First-principles data

At the GFN1-xTB (tight binding) level, monoclinic Zr2Se3S in P2_1, no. 4 shows a computed VBM–CBM gap of 0.59 eV.
At the PBE0@PBE level, the orthorhombic InAl2N3 (110) surface in Cmc2_1, no. 36 (14.7 Å film) shows a computed VBM–CBM gap of 3.55 eV.